Calculated properties

Within PBEsol, Mg<sub>4</sub>InSn intermetallic [P4/mmm] is found to have a density of states within about 0.2 eV of the Fermi energy of 0.312 states/eV per atom, a Hill-averaged shear modulus G<sub>H</sub> of 21.81 GPa, a VRH-averaged elastic modulus E of 55.60 GPa, an elastic stiffness constant C<sub>11</sub> of 66.73 GPa, an elastic stiffness constant C<sub>12</sub> of 24.06 GPa and an elastic stiffness constant C<sub>13</sub> of 31.40 GPa.
Within PBEsol, Ta<sub>2</sub>NbSiC<sub>4</sub> [P3m1] is found to have a density of states within about 0.2 eV of the Fermi energy of 0.467 states/eV per atom, a Hill-averaged shear modulus G<sub>H</sub> of 76.44 GPa, a VRH-averaged elastic modulus E of 204.9 GPa, an elastic stiffness constant C<sub>11</sub> of 331.9 GPa, an elastic stiffness constant C<sub>12</sub> of 135.2 GPa and an elastic stiffness constant C<sub>13</sub> of 153.9 GPa.
Within TASK, Sr4CdCuP2As2 [Pm] is found to have a density of states within about 0.2 eV of the Fermi energy of 0.355 states/eV per atom.
Cu3Au-type TaIr<sub>3</sub> was studied in vdW-DF3-opt2, where its density of states within about 0.2 eV of the Fermi energy equals 0.371 states/eV per atom and its avg. Fermi velocity v<sub>F</sub> equals 6.146 10⁵ m/s.